Computed values

Formula, Space group, Theory, Result
Ga₃ZnNi₂La₂, Cmmm, DFT (r2SCAN), La 5d electron count per atom (filled states) 2.2; occupied La 5d band center relative to the Fermi level -2.19 eV; La 4f electron count per atom (filled states) 0.2; occupied La 4f band center relative to the Fermi level -1.44 eV; Ni 3d electron count per atom (filled states) 8.9; occupied Ni 3d band center relative to the Fermi level -1.88 eV
Pd₃Nb, P6₃/mmc, DFT (r2SCAN), Nb 4d electron count per atom (filled states) 4.0; occupied Nb 4d band center relative to the Fermi level -3.08 eV; Pd 4d electron count per atom (filled states) 9.2; occupied Pd 4d band center relative to the Fermi level -3.60 eV
LiV₂F₁₀·2H₂O, P1, r2SCAN+U+rVV10, F 2p electron count per atom (filled states) 5.5; occupied F 2p band center relative to the valence band maximum -4.53 eV
FeMo₂Ta₃, P4/mmm, DFT (r2SCAN), Ta 5d electron count per atom (filled states) 3.9; occupied Ta 5d band center relative to the Fermi level -2.37 eV; Mo 4d electron count per atom (filled states) 5.4; occupied Mo 4d band center relative to the Fermi level -2.19 eV; Fe 3d electron count per atom (filled states) 6.8; occupied Fe 3d band center relative to the Fermi level -2.19 eV
Ta₂SrNa₂O₇, I4/mmm, DFT (r2SCAN), Ta 5d electron count per atom (filled states) 2.4; occupied Ta 5d band center relative to the valence band maximum -3.79 eV; O 2p electron count per atom (filled states) 5.0; occupied O 2p band center relative to the valence band maximum -2.28 eV
CeCaF₆, Fm-3m, DFT (r2SCAN), Ce 5d electron count per atom (filled states) 1.1; occupied Ce 5d band center relative to the valence band maximum -1.49 eV; Ce 4f electron count per atom (filled states) 0.8; occupied Ce 4f band center relative to the valence band maximum -0.70 eV; F 2p electron count per atom (filled states) 5.5; occupied F 2p band center relative to the valence band maximum -0.72 eV
NpAc₂LaO₈, P2/m, DFT (r2SCAN), Ac 5f electron count per atom (filled states) 0.4; occupied Ac 5f band center relative to the valence band maximum -1.65 eV; Np 6d electron count per atom (filled states) 1.6; occupied Np 6d band center relative to the valence band maximum -3.78 eV; Np 5f electron count per atom (filled states) 3.6; occupied Np 5f band center relative to the valence band maximum -2.21 eV
RuLaGe, I4/mmm, DFT (r2SCAN), Ge 4s electron count per atom (filled states) 1.3; occupied Ge 4s band center relative to the Fermi level -8.81 eV; Ge 4p electron count per atom (filled states) 2.8; occupied Ge 4p band center relative to the Fermi level -2.86 eV
Cr₂YLiO₈, I-4m2, DFT (r2SCAN), Y 4d electron count per atom (filled states) 1.1; occupied Y 4d band center relative to the valence band maximum -2.85 eV; Cr 3d electron count per atom (filled states) 3.9; occupied Cr 3d band center relative to the valence band maximum -3.74 eV; O 2p electron count per atom (filled states) 4.7; occupied O 2p band center relative to the valence band maximum -2.11 eV
C₁₀H₁₉Br₂N₃, P2₁, r2SCAN+rVV10, Br 4p electron count per atom (filled states) 5.7; occupied Br 4p band center relative to the valence band maximum -0.47 eV
In₂Sr₃GeSi, Imm2, DFT (r2SCAN), Ge 4p electron count per atom (filled states) 3.7; occupied Ge 4p band center relative to the Fermi level -1.88 eV; Si 3p electron count per atom (filled states) 3.7; occupied Si 3p band center relative to the Fermi level -1.93 eV
SnAg₄Ba, F-43m, DFT (r2SCAN), Ba 5p electron count per atom (filled states) 6.0; occupied Ba 5p band center relative to the Fermi level -13.60 eV; Ag 4d electron count per atom (filled states) 9.9; occupied Ag 4d band center relative to the Fermi level -4.72 eV; Sn 5s electron count per atom (filled states) 1.7; occupied Sn 5s band center relative to the Fermi level -6.84 eV